DFT results

A surface Hf atom (bonded to 5 O, and to O of the adsorbate; 0.9 Å below the adsorbate-free surface's top heavy atom) beside reacted acetic acid (split into C2H3O (on Hf and O) and OH (on Hf)) on pristine (001) facet of m-HfO2 (adsorption density 0.95 nm⁻²) was studied in r2SCAN ΔSCF on r2SCAN+rVV10 geometries (remark: its lab check passed, but had no case like this; the surface is metastable, as it has a lower form; other products may be lower; less sure for a transition metal in a compound), where its Hf 4f7/2 binding energy shift relative to the substrate peak equals -0.11 eV, its initial-state component of the Hf 4f7/2 binding energy shift with respect to the substrate line equals -0.31 eV and its Hf 4f7/2 XPS shift due to final-state effects, measured from the substrate's own peak equals 0.20 eV.